Relaxed structures from a DFT study of a free-standing 0.82 nm diameter [100] nanowire of PtAl2 (Fm-3m); 18 atoms per repeat

They can include metastable forms, forms that only their symmetry keeps from distorting, and reference structures, such as a clean host or a free molecule. Many lattices were held, and may come from another functional.

A wire (12 Al and 6 Pt atoms), relaxed in PBEsol:
18
Lattice="5.9 0 0 0 18.7 0 0 -9.35 16.1947" pbc="T F F"
Al 1.473 3.654 6.003
Al 4.427 3.654 6.003
Al 1.345 7.434 6.003
Al 4.555 7.434 6.003
Pt 2.95 1.676 6.082
Pt 2.95 5.643 6.052
Al 1.597 1.579 8.097
Al 4.303 1.579 8.097
Pt 0 3.408 8.097
Al 1.506 5.528 8.097
Al 4.394 5.528 8.097
Pt 0 7.539 8.097
Pt 2.95 1.676 10.113
Pt 2.95 5.643 10.143
Al 1.473 3.654 10.192
Al 4.427 3.654 10.192
Al 1.345 7.434 10.191
Al 4.555 7.434 10.191

A wire (12 Al and 6 Pt atoms), relaxed in r2SCAN:
18
Lattice="5.9 0 0 0 18.7 0 0 -9.35 16.1947" pbc="T F F"
Al 1.498 3.651 6.03
Al 4.402 3.651 6.03
Al 1.348 7.446 6.009
Al 4.552 7.446 6.009
Pt 2.95 1.656 6.087
Pt 2.95 5.655 6.057
Al 1.596 1.556 8.097
Al 4.304 1.556 8.097
Pt 0 3.396 8.097
Al 1.502 5.54 8.097
Al 4.398 5.54 8.097
Pt 0 7.552 8.097
Pt 2.95 1.656 10.108
Pt 2.95 5.655 10.138
Al 1.498 3.651 10.164
Al 4.402 3.651 10.164
Al 1.348 7.446 10.186
Al 4.552 7.446 10.186
